Calculated properties

1. Sn3Au8Ca (R3m, #160): DFT-r2SCAN nearest-neighbour Au–Au distance 2.78 Å, distance between the nearest gold and tin atoms 3.13 Å, distance between the nearest calcium and gold atoms 3.25 Å
2. Rh4Sr3Ge4 (Immm, #71): DFT-r2SCAN distance between the nearest rhodium and germanium atoms 2.43 Å, distance between the nearest strontium and rhodium atoms 3.23 Å, distance between the nearest strontium and germanium atoms 3.26 Å
3. CaNaP3O9 (P-1, #2): DFT-r2SCAN distance between the nearest phosphorus and oxygen atoms 1.48 Å, distance between the nearest sodium and oxygen atoms 2.26 Å, distance between the nearest calcium and oxygen atoms 2.32 Å
4. AlY6Te5 (C2/m, #12): r2SCAN+rVV10 distance between the nearest yttrium and aluminum atoms 2.88 Å, distance between the nearest yttrium and tellurium atoms 3.08 Å
5. SnCa2BaI8 (P2/m, #10): r2SCAN+rVV10 distance between the nearest calcium and iodine atoms 3.13 Å, distance between the nearest tin and iodine atoms 3.15 Å, distance between the nearest barium and iodine atoms 3.39 Å
6. MoW6V (P4/mmm, #123): DFT-r2SCAN distance between the nearest vanadium and tungsten atoms 2.71 Å, nearest-neighbour W–W distance 2.71 Å, distance between the nearest tungsten and molybdenum atoms 2.73 Å
7. HfCuTlSeS2 (Cmcm, #63): DFT-r2SCAN distance between the nearest copper and sulfur atoms 2.27 Å, distance between the nearest copper and selenium atoms 2.45 Å, distance between the nearest hafnium and sulfur atoms 2.57 Å, distance between the nearest thallium and selenium atoms 3.28 Å
8. Pd9TaMg2 (P4/mmm, #123): DFT-r2SCAN nearest-neighbour Pd–Pd distance 2.73 Å, distance between the nearest tantalum and palladium atoms 2.73 Å, distance between the nearest magnesium and palladium atoms 2.76 Å
9. Sn3Pd2Ca2 (C2/m, #12): DFT-r2SCAN distance between the nearest palladium and tin atoms 2.72 Å, distance between the nearest calcium and palladium atoms 3.05 Å
10. FeRbSeS (Immm, #71): r2SCAN+rVV10 distance between the nearest iron and sulfur atoms 2.21 Å, distance between the nearest iron and selenium atoms 2.37 Å, distance between the nearest rubidium and selenium atoms 3.38 Å
11. Tl3BS4 (C2, #5): r2SCAN+rVV10 distance between the nearest boron and sulfur atoms 1.90 Å, distance between the nearest thallium and sulfur atoms 2.89 Å
12. CrMgSc2C (P4/mmm, #123): DFT-r2SCAN distance between the nearest chromium and carbon atoms 1.97 Å, distance between the nearest scandium and carbon atoms 2.34 Å, distance between the nearest scandium and magnesium atoms 3.05 Å
13. CaMg4Au5 (P4/mmm): DFT-r2SCAN distance between the nearest magnesium and gold atoms 2.82 Å, distance between the nearest calcium and gold atoms 3.12 Å
14. NiDyC2 (Amm2, #38): DFT-r2SCAN nearest-neighbour C–C distance 1.37 Å, distance between the nearest nickel and carbon atoms 1.93 Å, distance between the nearest dysprosium and carbon atoms 2.63 Å
15. Cs2NiGeBr6 (Fm-3m): r2SCAN+U+rVV10 distance between the nearest nickel and bromine atoms 2.58 Å, distance between the nearest germanium and bromine atoms 2.76 Å, distance between the nearest cesium and bromine atoms 3.78 Å
16. PdSc3 (Pnma, #62): DFT-r2SCAN distance between the nearest scandium and palladium atoms 2.67 Å
17. In3Te4 (C2/m): r2SCAN+rVV10 distance between the nearest indium and tellurium atoms 2.91 Å
18. Pb2CaSrBr8 (P2/m, #10): r2SCAN+rVV10 distance between the nearest calcium and bromine atoms 2.89 Å, distance between the nearest lead and bromine atoms 3.02 Å, distance between the nearest strontium and bromine atoms 3.03 Å
19. NbSI (F-43m, #216): r2SCAN+rVV10 distance between the nearest niobium and sulfur atoms 2.42 Å, distance between the nearest niobium and iodine atoms 3.00 Å
20. thallium chloride (TlCl) (Pm-3m, #221): r2SCAN+rVV10 distance between the nearest thallium and chlorine atoms 3.29 Å
21. ZrSc5Y2 (Pbam, #55): DFT-r2SCAN distance between the nearest yttrium and scandium atoms 3.26 Å, distance between the nearest scandium and zirconium atoms 3.28 Å
22. Al2Li2Te3Se (C2, #5): r2SCAN+rVV10 distance between the nearest aluminum and selenium atoms 2.41 Å, distance between the nearest lithium and selenium atoms 2.56 Å, distance between the nearest aluminum and tellurium atoms 2.61 Å
23. TmTb3K4Se8 (R-3m, #166): r2SCAN+rVV10 distance between the nearest thulium and selenium atoms 2.85 Å, distance between the nearest terbium and selenium atoms 2.88 Å, distance between the nearest potassium and selenium atoms 3.26 Å
24. Tm2PmCs3S6 (C2/m, #12): r2SCAN+rVV10 distance between the nearest thulium and sulfur atoms 2.73 Å, distance between the nearest promethium and sulfur atoms 2.82 Å, distance between the nearest cesium and sulfur atoms 3.41 Å